## uncoated NiAl(110) substrate, ordered monolayer of the alkyne C10H18 (R-C≡CH → RCC* + ½ H2, R = octyl)
r²SCAN+rVV10 on rev-vdW-DF2 geometries results
remark: not checked against measurements; a small difference, which magnifies errors
incremental reaction energy per added molecule (3.46 → 4.33 nm⁻², negative if exothermic): -3.0 eV

## rhombohedral dibismuth triselenide, Fe substitutional on Bi ($\mathrm{Fe_{Bi}}$), at the chemical-potential limit giving the lowest formation energy, Δμ(Fe) = -0.64 eV, Δμ(Bi) = -0.81 eV (elemental references)
r²SCAN+rVV10 with HSE06 band edges results
remark: not checked against measurements
defect formation energy of the +2 charge state for E$_F$ at the valence band edge: 1.00 eV
defect formation energy of the +1 charge state for E$_F$ at the valence band edge: 0.80 eV
defect formation energy of the 0 charge state for E$_F$ at the valence band edge: 0.56 eV
defect formation energy of the -1 charge state for E$_F$ at the valence band edge: 1.18 eV
defect formation energy at mid-gap: 0.56 eV

## m-hafnium(IV) oxide, C substitutional on O paired with a Sr substitutional on Hf ($\mathrm{C_{O}}$–$\mathrm{Sr_{Hf}}$), charge -2, on the O site with 3 Hf at 2.04 to 2.14 Å, atom: Sr with 6 O at 2.28 to 2.65 Å and 1 C at 2.63 Å, part of the defect
r2SCAN results
ground-state partial charge on strontium from Bader analysis: 1.58 e

## the reaction Rh(EtCp)(cod)* → Rh(cyclo[C(CHCH3)CHCHCHCH])(cod)* + H* on Rh(111) precovered with 7.6 O per nm², 1.57 nm² cell, cod: 1,5-cyclooctadiene
rev-vdW-DF2 results
remark: this method missed its lab check on clean surfaces' barriers; includes a transfer of charge that depends on the cell, and is probably overstated; the layer has a lower arrangement that the search missed; the layer rearranges into a higher form than its reference, and a lower one may exist; the search may have missed a lower arrangement of the layer
E$_{TS}$ − E$_{IS}$, with the adsorbed reactant as initial state: 0.79 eV

## α-Al$_2$O$_3$(0001) (hydroxylated, bridging OH: 15.3 nm⁻²), band of the bend of OH bonded to two Al (2 modes per cell) at the reacting site before the step O-H* + O-Hf(OH)3* → (O)2Hf(OH)2* + H2O (earlier: HfCl4 binds at O-H and loses Cl as HCl, then H2O replaces the grafted group's Cl with OH, releasing HCl (three times)), lateral cell size 1.4 nm²
PBEsol results
remark: such values missed their lab check in r2SCAN+rVV10
intensity-weighted band center in the harmonic approximation: 993 cm^-1

## second intermediate in the aqueous cleavage of the Si-N bond of Si(NH$_2$)$_3$-NH$_2$ (a cluster model of silicon nitride) by F⁻, 3 further explicit waters, etchant at 1 mol/L, associative path; at this point: adduct
ωB97M-V/SMD//B3LYP-D4 results
Wiberg bond index of the Si–N bond to the leaving group: 0.77
charge of the departing N atom in the intrinsic atomic orbital basis: -1.06 e

## gaseous RuCl4, name: ruthenium tetrachloride
binary-encounter-Bethe (BEB) theory on G0W0 levels//ωB97X-D3(BJ) results
remark: not checked against measurements; a ground state's spin is unsure
σ$_{ion}$ (total, electron impact, 70 eV): 18.7 Å²
σ$_{ion}$ (total, electron impact, 100 eV): 18.1 Å²
σ$_{ion}$ (total, electron impact, 200 eV): 14.2 Å²
σ$_{ion}$ (total, electron impact, 500 eV): 8.25 Å²
σ$_{ion}$ (total, electron impact, 1000 eV): 4.98 Å²

## amorphous Ga-Zn oxide (Ga:Zn = 2:1), Ga atom (bonded to 4 O; 2.51 Å from the defect) at an O vacancy holding two H (charge +2; as one H on metal and a hydroxyl; the missing O was bonded to 2 Ga and 1 Zn; nearest metals Ga at 1.7 Å, Zn at 2.0 Å, Ga at 2.5 Å, Zn at 2.9 Å and Ga at 3.1 Å)
LAK on r²SCAN geometries results
remark: such values missed their lab check; a learned potential made the glass; includes a lasting rearrangement of the glass
⁷¹Ga quadrupole coupling C_Q (eQV_zz/h): 24.0 MHz

## SiO2 on Si(001), O atom (bonded to 2 Si at 1.60 to 1.66 Å with an angle of 136°; 3.3 Å from the defect's centre; 0.6 Å into the Si from the interface) at a Si dangling bond (backed by three Si, a model of the Pb1 centre) with P in place of the Si (charge 0; 0.6 Å into the Si from the interface) in a stack
r²SCAN ΔSCF on HSE06 geometries results
remark: atoms' shifts narrowly missed their lab check; one small model of the interface
O 1s core-level shift relative to the same atom in the defect-free structure: 0.07 eV

## Si(100)-2×1 with the dangling bond of every dimer atom saturated by one H, etch step (*Si)2(*SiH)CH + F2(g) → (*Si)(*SiH)CHF + *SiF (F2 breaking the C-Si back bond; C in place of the reacting Si atom), periodic slab with a lateral area of 1.18 nm²
HSE06-D3(BJ)//r²SCAN+rVV10 results
remark: not checked against measurements
product energy relative to the separated reactants: -4.80 eV
energy of reaction from isolated reactants to product at the most favorable site sampled: -5.02 eV

## amorphous Si2N2O with 1.7 NH2, 3.4 OH and 3.4 NH per nm², etch step (*N)(*O)2Si(NH2) + HF(g) → (*O)2SiF(NH2) + *NH (HF breaking the Si-N back bond), at the Si that starts bonded to O at 1.63, O at 1.64, N at 1.71 and N at 1.72 Å, whose 1.72 Å bond breaks, 1.18 nm² cell
HSE06-D3(BJ)//r²SCAN+rVV10 results
remark: r2SCAN+rVV10 missed its lab check on barriers; a lower path may exist; its edge-sharing tetrahedra may be unusually reactive; one patch of a glass that a learned potential made; one site of one small amorphous model; the surface is metastable, as it has a lower form
E$_{act}$ (adsorbed reactants → TS): 1.49 eV
energy of the transition state with respect to the infinitely separated reactants: 0.57 eV
energy barrier for the reverse reaction: 1.06 eV

## amorphous In-Zn oxide (In:Zn = 1:2), O atom (bonded to 4 Zn; 3.11 Å from the defect) at interstitial H (charge -1; as H on metal; nearest metals Zn at 1.8 Å, In at 2.0 Å, Zn at 2.8 Å, Zn at 3.0 Å and In at 3.0 Å)
LAK on r²SCAN geometries results
remark: such values missed their lab check; a learned potential made the glass; usually not the lowest form at this charge
¹⁷O C_Q: -3.19 MHz

## GaN (gallium mononitride), B substitutional on Ga paired with a Zn substitutional on Ga ($\mathrm{B_{Ga}}$–$\mathrm{Zn_{Ga}}$), charge 0, spin 1/2, about C1 symmetry, nucleus: Ga with 4 N at 1.94 to 1.96 Å, 3.5 Å from the atom with the most spin
PBEsol on HSE06 geometries results
remark: the isotropic part lacks core polarization
isotropic hf interaction constant a of ⁶⁹Ga: -16.5 MHz
Ga-69 dipolar hyperfine constant A$_{dip}$ (A∥ = A$_{iso}$ + 2A_dip): 0.55 MHz

## Mg substitution for Si at the (112)[1$\bar{1}$0] symmetric tilt GB in C11b-type WSi$_2$, solute coverage of one atom per 0.82 nm²
RPBE results
remark: not checked against measurements
solute-induced change in the work of separation per solute atom in the Rice-Wang model, lowest-energy site on either fracture surface (negative = embrittling): -0.08 eV

## ZnO(0001) (wurtzite, hydroxylated, bridging OH 5.6/nm²), gain peak (mostly the bend of OH bonded to Hf and Zn) in the infrared difference spectrum (after less before, reacting groups only, field normal to the surface, 20 cm-1 line width) of the step O-H* + HfCl4 → O-HfCl3* + HCl, lateral cell size 1.1 nm²
r²SCAN+rVV10 results
remark: not checked against measurements; the slab has an unscreened polarization field; the product may have lower forms
per-cell gain in infrared absorption intensity, given as that of one equally tall line: 25 km/mol

## non-crystalline In-Ga oxide of metal composition In:Ga = 1:5, Ga atom (with a share of the trapped electrons; neighbours O at 1.94, 1.99 and 2.13 Å; nearest metal Ga at 2.92 Å; 1.89 Å from the defect) at an O vacancy (charge 0; the missing O was bonded to 3 Ga; nearest metals Ga at 1.9 Å, Ga at 2.2 Å, Ga at 2.4 Å, Ga at 2.6 Å and Ga at 3.9 Å)
HSE06 on r²SCAN geometries results
remark: such values missed their lab check; a learned potential made the glass; the sign means little, as η is near 1
⁷¹Ga quadrupole coupling C_Q (eQV_zz/h): -27.5 MHz
quadrupolar asymmetry: 0.96